First-principles data

With r2SCAN+rVV10, we obtain for a loss peak (mostly the O-H stretch of weakly hydrogen-bonded OH bonded to Si; the lower in wavenumber of 2 such) in the infrared difference spectrum (after less before, reacting groups only, field normal to the surface, 20 cm-1 line width) of the step O-HfCl3* + O → O-HfOCl2* + Cl (earlier: HfCl4 binds at O-H and loses Cl as HCl) on hydroxylated α-cristobalite SiO₂(101) (single silanols, 4.9 OH/nm²) (cell covering 1.6 square nanometres) (remark: such values missed their lab check in r2SCAN+rVV10; the product may have lower forms) a harmonic wavenumber of 3708 cm-1.